Calculated properties

crystal; symmetry; system; theory; remark; activation energy for C-vacancy-mediated diffusion at equilibrium under Mo-rich conditions, referenced to the most stable site [eV]; equilibrium activation energy Q for diffusion via C vacancies in the C-rich limit, measured from its lowest-energy site [eV]
MoC; P-6m2; dissolved Pd, rich limits set by the pure elements or spontaneous vacancies, ignoring other compounds; DFT (r2SCAN); "this method missed its lab check; this route is in doubt"; 7.04; 8.33